PBEsol run on Pb6CdSTe6 (R3m) finished: formation enthalpy = -0.4 eV/atom
optB86b-vdW run on HfSn2S5Se (Cm, #8) (remark: doubtful: it includes the strain energy of another functional's geometry) finished: formation enthalpy = -0.9 eV/atom
rVV10 run on YHfCu4Al2 (P-6m2) finished: formation enthalpy = -0.4 eV/atom
PET-OMAD-S (machine-learned potential) run on MgZnC2N4 (R-3m), 2 + 2 superlattice finished: formation enthalpy = -0.4 eV/atom
r2SCAN run on CrPt2Ni2 (C2/m) (remark: not the ground state) finished: formation enthalpy = -0.1 eV/atom
r2SCAN run on La6P2Se3S (C2) finished: formation enthalpy = -2.2 eV/atom
r2SCAN run on CdZn5S4Te2 (P3m1, #156) finished: formation enthalpy = -0.8 eV/atom
LDA run on Cd3ZnS2Te2 (R3m) finished: formation enthalpy = -0.5 eV/atom
HSE06 run on Ti2Te (P6_3/mmc, #194) finished: formation enthalpy = -0.4 eV/atom
PBEsol run on Rb3LuBr5Cl (P1, #1) finished: formation enthalpy = -2.0 eV/atom
rev-vdW-DF2 run on ScHBrI (R3m) finished: formation enthalpy = -1.4 eV/atom
vdW-DF-cx run on HfTe4 (P4/mcc, #124) finished: formation enthalpy = -0.5 eV/atom
vdW-DF-C09 run on CdNbAu2 (P4/mmm) finished: formation enthalpy = -0.2 eV/atom
r2SCAN run on ordered Sr0.5Ca1.5N2H (P1, #1) finished: formation enthalpy = -0.7 eV/atom
PBEsol run on Rh4Ni (Immm, #71) finished: formation enthalpy = 0.0 eV/atom
r²SCAN+D3(BJ) run on In4Ga2AsP3Sb2 (P1) finished: formation enthalpy = -0.3 eV/atom